{"formula": "P63/mmc La(0001) on F-43m BP(110), fit 3", "xc": "r2SCAN+rVV10 with HSE06 band edges", "remark": "this method failed a lab check: a barrier's change between two metals on one substrate", "φBn [eV]": 1.28, "φBp [eV]": 0.666}
{"formula": "I4/mmm Gd2BiO2(001) on Fm-3m LiF(100)", "xc": "r2SCAN+rVV10 with HSE06 band edges", "remark": "this method failed a lab check: a barrier's change between two metals on one substrate; 4f levels left out", "φBn [eV]": 7.66, "φBp [eV]": 4.19}
{"formula": "monolayer SnS on AuAl2(111)", "xc": "r2SCAN+rVV10 with HSE06 band edges", "remark": "the sheet didn't stay whole; this method failed a lab check: a barrier's change between two contacts, against spectra", "φBn [eV]": 0.841, "φBp [eV]": 1.30}
{"formula": "Fd-3m NdPt2(111) on P3121 GeO2(10-10)", "xc": "r2SCAN+rVV10 with HSE06 band edges", "remark": "this method failed a lab check: a barrier's change between two metals on one substrate; 4f levels left out", "φBn [eV]": 0.320, "φBp [eV]": 5.11}
{"formula": "cubic Laves phase YPt2 (100)/tetragonal barium peroxide (001) contact", "xc": "r2SCAN+rVV10 with HSE06 band edges", "remark": "this method failed a lab check: a barrier's change between two metals on one substrate", "φBn [eV]": 1.64, "φBp [eV]": 2.21}
{"formula": "film of platinum (111) on Hf-terminated strontium hafnate (101)", "xc": "r2SCAN+rVV10 with HSE06 band edges", "φBn [eV]": 3.47}
{"formula": "monolayer WSi2N4 on Cr(110)", "xc": "r2SCAN+rVV10 with HSE06 band edges", "remark": "this method failed a lab check: a barrier's change between two contacts, against spectra", "φBn [eV]": 0.448, "φBp [eV]": 2.25}
{"formula": "tetragonal copper dialuminide (211)/monoclinic yttrium oxyorthogermanate (20-1) contact", "xc": "r2SCAN+rVV10 with HSE06 band edges", "remark": "this method failed a lab check: a barrier's change between two metals on one substrate", "φBn [eV]": 1.46, "φBp [eV]": 4.40}
{"formula": "L12 ThRh3 (110)/orthorhombic lanthanum yttrium oxide (100) contact", "xc": "r2SCAN+rVV10 with HSE06 band edges", "remark": "this method failed a lab check: a barrier's change between two metals on one substrate", "φBn [eV]": 2.83, "φBp [eV]": 3.52}
{"formula": "P-62m Pd2Si(10-10) on Cmc21 Ag2GeS3(100)", "xc": "r2SCAN+rVV10 with HSE06 band edges", "remark": "this method failed a lab check: a barrier's change between two metals on one substrate", "φBn [eV]": 0.529, "φBp [eV]": 1.09}
{"formula": "R-3m Sb(0001) on R-3 In6WO12(11-20)", "xc": "r2SCAN+rVV10 with HSE06 band edges", "remark": "this method failed a lab check: a barrier's change between two metals on one substrate", "φBn [eV]": 1.33, "φBp [eV]": 2.39}
{"formula": "α-Pt2Si (101)/monoclinic zinc tungstate (010) contact", "xc": "r2SCAN+rVV10 with HSE06 band edges", "remark": "this method failed a lab check: a barrier's change between two metals on one substrate", "φBn [eV]": 0.847, "φBp [eV]": 3.50}
{"formula": "rhombohedral molybdenum diboride (10-14)/antifluorite potassium sulfide (111) contact", "xc": "r2SCAN+rVV10 with HSE06 band edges", "remark": "this method failed a lab check: a barrier's change between two metals on one substrate", "φBn [eV]": 1.31, "φBp [eV]": 2.04}
{"formula": "bcc vanadium (110)/trigonal lanthanum oxide (0001) contact", "xc": "r2SCAN+rVV10 with HSE06 band edges", "remark": "this method failed a lab check: a barrier's change between two metals on one substrate", "φBn [eV]": 1.04, "φBp [eV]": 4.23}
{"formula": "tetragonal niobium arsenide (001)/cubic boron arsenide (110) contact", "xc": "r2SCAN+rVV10 with HSE06 band edges", "remark": "this method failed a lab check: a barrier's change between two metals on one substrate", "φBn [eV]": 1.50, "φBp [eV]": 0.251}
{"formula": "tetragonal Zr5Te4 (100)/tetragonal lead titanate (100) contact", "xc": "r2SCAN+rVV10 with HSE06 band edges", "remark": "this method failed a lab check: a barrier's change between two metals on one substrate", "φBn [eV]": 0.306, "φBp [eV]": 2.55}
{"formula": "amorphous Sc0.8Al0.2O1.5 on 4H-SiC", "xc": "r2SCAN with hybrid band edges", "remark": "a learned potential made the glass; this method failed a lab check: barrier for electrons", "electron barrier height [eV]": 0.777}
{"formula": "cubic zirconium nitride (100)/tetragonal Sr4As2O (001) contact", "xc": "r2SCAN+rVV10 with HSE06 band edges", "remark": "this method failed a lab check: a barrier's change between two metals on one substrate", "φBn [eV]": -0.0559, "φBp [eV]": 1.80}
{"formula": "hexagonal titanium (0001)/orthorhombic GeAsSe (001) contact", "xc": "r2SCAN+rVV10 with HSE06 band edges", "remark": "this method failed a lab check: a barrier's change between two metals on one substrate", "φBn [eV]": 1.23, "φBp [eV]": 1.05}
{"formula": "α-Ga (111)/cubic germanium telluride (110) contact", "xc": "r2SCAN+rVV10 with HSE06 band edges", "remark": "this method failed a lab check: a barrier's change between two metals on one substrate", "φBn [eV]": 0.287, "φBp [eV]": -0.00575}
{"formula": "P63/mmc Lu(0001) on P-3m1 Ac2O3(0001)", "xc": "r2SCAN+rVV10 with HSE06 band edges", "remark": "this method failed a lab check: a barrier's change between two metals on one substrate", "φBn [eV]": 0.359, "φBp [eV]": 4.52}
{"formula": "Pm-3m TmAu(110) on Pna21 ZnGeN2(010)", "xc": "r2SCAN+rVV10 with HSE06 band edges", "remark": "this method failed a lab check: a barrier's change between two metals on one substrate; 4f levels left out", "φBn [eV]": 1.41, "φBp [eV]": 1.85}
{"formula": "cubic zirconium nitride (100)/titanium dioxide (100) [P42/mnm] contact", "xc": "r2SCAN+rVV10 with HSE06 band edges", "remark": "this method failed a lab check: a barrier's change between two metals on one substrate", "φBn [eV]": 0.474, "φBp [eV]": 2.90}
{"formula": "face-centered cubic silver (100)/C-type dysprosium oxide (110) contact", "xc": "r2SCAN+rVV10 with HSE06 band edges", "remark": "this method failed a lab check: a barrier's change between two metals on one substrate; 4f levels left out", "φBn [eV]": 2.32, "φBp [eV]": 3.17}